formula & case & theory & remark & result \\
\hline
free-standing (011) slab of monoclinic (P21/c) ZrO$_{2}$ with 8 cation layers & surface excess of 3 O per 38 Å² on each side, as peroxo species & one-shot HSE06 on r2SCAN+rVV10 orbitals and geometries & this method missed its lab check; the k-mesh can miss a band edge & ionisation energy (from the bulk band edge, mean of both faces) 8.39 eV \\
free-standing (011) slab of monoclinic (P21/c) HfO$_{2}$ with 16 cation layers & nothing adsorbed on either face & one-shot HSE06 on r2SCAN+rVV10 orbitals and geometries & this method missed its lab check; the k-mesh can miss a band edge & ionisation energy (from the bulk band edge, mean of both faces) 7.09 eV \\
a free-standing (101) film of 3 cation layers cut from non-polar orthorhombic (Pbcn) Hf0.5Zr0.5O2 & indexed on a 4.9 × 5.7 × 5.2 Å cell, Hf and Zr in alternate planes, bare & HSE06 on r2SCAN+rVV10 geometries & not checked against measurements; the film left that phase as it relaxed, and what it became depends on the search; the k-mesh can miss a band edge & ionisation energy (face with the higher vacuum level) 7.70 eV; ionisation energy (face with the lower vacuum level) 7.71 eV; electron affinity (face with the higher vacuum level) 2.29 eV; electron affinity (face with the lower vacuum level) 2.29 eV; calculated band gap (counting any surface states) 5.42 eV \\
freestanding ZrO$_{2}$ membrane with (101) faces and 6 cation layers, derived from the tetragonal P42/nmc polymorph & indexed on a 3.6 × 3.6 × 5.2 Å cell, bare, doped with 1 La for Zr and 1 interstitial H per 45 Å² cell, dopants in the outermost cation layer & r2SCAN+rVV10 & not checked against measurements; the k-mesh can miss a band edge & ionisation energy (face near the dopants) 5.98 eV; ionisation energy (far face) 7.15 eV; electron affinity (face near the dopants) 1.74 eV; electron affinity (far face) 2.91 eV; calculated band gap (counting any surface states) 4.24 eV \\